PBE+D3(BJ)-ATM gives vanadium(II) sulfide in Cmcm, No. 63 (on the lattice of VSe) a net moment of 0.00 μB per atom. PBE+U gives perovskite yttrium orthochromite (+1.2% shear strain between [100] and [001]) (remark: not the ground state) a net moment of 0.60 μB per atom. LDA+U predicts that CrLiS₂ in P3̄m1, No. 164 (remark: not the ground state) has a net moment of 0.75 μB per atom. DFT-PBEsol gives cobaltic fluoride in R3̄c, No. 167 (+3.6% shear strain between [11-20] and [0001]) a net moment of 0.51 μB per atom. DFT-r2SCAN gives WMnSrBaO₆ in F4̄3m, No. 216 a net moment of 0.50 μB per atom. DFT-PBEsol gives CdMnO2 in R-3m (+1.2% biaxial strain in the (0001) plane) a net moment of 1.24 μB per atom. DFT (LDA) gives CuCo in Cmmm, No. 65 (at 5 GPa) a net moment of 0.82 μB per atom. DFT-r2SCAN gives V₂Mn₂BaO₈ in R3̄, No. 148 a net moment of 0.00 μB per atom. DFT-PBEsol gives SrV2P4O14 in P-1 (+1.5% uniaxial strain along [010], other dimensions held) a net moment of 0.19 μB per atom. DFT-PBE gives MnPbO3 in R3c (remark: not the ground state) a net moment of 0.60 μB per atom. DFT-PBE gives CeOTe in P3m1, No. 156 (+0.8% biaxial strain in the (11-20) plane) a net moment of 0.02 μB per atom. DFT-PBEsol predicts that Ga₈Mn₄La in I4/mmm, No. 139 has a net moment of 0.68 μB per atom. DFT-r2SCAN predicts that Pb₂Fe in Pnnm, No. 58 (on the lattice of FeSb2) has a net moment of 0.51 μB per atom. DFT-PBE gives Cu₂Co₂RhB₂ in Pbam, No. 55 a net moment of 0.00 μB per atom. DFT-PBEsol gives Ta₄RuCo in P4/mmm, No. 123 a net moment of 0.08 μB per atom. rSCAN gives SrCaFe2Bi4 in P4mm (remark: not the ground state) a net moment of 0.80 μB per atom.